| Compound | Space group | Method | Theoretical density [g/cm^3] | ΔE vs. competing phases [meV/atom] | E_coh [eV per atom] |
|---|---|---|---|---|---|
| Br₄Cl₂Mg₃ | C2/c, no. 15 | r2SCAN+rVV10 | 3.40 | 5 | 3.42 |